DFT results

- GaBAsSb (Pmm2, no. 25): LDA (remark: doubtful: it includes the strain energy of another functional's geometry) E_f 0.2 eV per atom
- ordered AlP0.5As0.5 (P-4m2, no. 115): PBEsol atomic volume 22 A^3/atom
- HfSSe (P3m1, no. 156): r2SCAN+rVV10 (remark: without LO-TO splitting) maximum zone-center phonon frequency (no LO-TO splitting) 308 cm⁻¹
- Pb2SbI (P4/mmm, no. 123): PBE lattice parameter a 4.713 Å, c 6.528 Å, crystal density 7.594 g/cm3, mean nearest-neighbour (NN) spacing 3.264 Å
- Cs3ZnCl5 (I4/mcm, no. 140): PBE effective mass of electrons 0.43 m_e
- BaMnSb2 (I4/mmm, no. 139): AM05 total magnetic moment per atom 0.0 μB/atom
- Hg6S2SeTe3 (Cm), -2% biaxial strain in the (001) plane: Stillinger-Weber (force field) ΔE vs. the undeformed cell 4.934 meV per atom, half-trace of the in-plane stress tensor (compression negative) -1.338 GPa
- ordered Mo0.625W0.375 (Im-3m, no. 229): r2SCAN+rVV10 (remark: doubtful: it includes the strain energy of another functional's geometry) E_f 0.0 eV per atom
- rock-salt TiN (Fm-3m): PBE E_f -1.8 eV per atom [experimental value: formation enthalpy -338 kJ/mol (fcc)]
- Bi2Te2Se, sheet, +2% biaxial strain in its plane: PET-OMat-S+D3(BJ) (machine-learned potential) ΔE vs. the undeformed cell 5.391 meV per atom, mean in-plane 2D stress (positive = tensile) 1.317 N/m
- TiVO4 (Cmmm, no. 65), on the lattice of TiNbO4: PBEsol mean nearest-neighbour (NN) spacing 1.956 Å, average V-site bond length (6 nearest neighbors) 1.975 Å
- Sr2V3O9 (Cc, no. 9): r²SCAN total magnetic moment per atom 0.1 μB/atom
- Co2Ni2GeSi3 (Pm), -1% biaxial strain in the (001) plane: PET-OMat-S (machine-learned potential) ΔE vs. the undeformed cell 2.194 meV per atom, half-trace of the in-plane stress tensor (compression negative) -2.886 GPa
- Ti2CN (R-3m, no. 166): PW91 density of states within about 0.2 eV of the Fermi energy 0.339 states/eV per atom, mean carrier speed at the Fermi energy 5.866 10⁵ m/s
- MnCoFe6 (Pmm2, no. 25): PBEsol atomic volume 10 A^3/atom
- Hf2ZrS3Se3, sheet, +2% uniaxial strain along a shortest lattice vector: PBE computed minimum direct energy gap 0.929 eV